HSE06@PBE predicts that the (11-20) ZnSiN2 surface (R3m) (7.6 Å thick film) has an ionisation energy of 6.50 eV.
rev-vdW-DF2 predicts that a neutral S(i) center in 2H-MoS2 (24-atom simulation cell) has a calculated widest band gap in the vicinity of the Fermi level of 0.579 eV and a calculated energy of the lowest unoccupied state relative to the highest occupied state of 0.579 eV.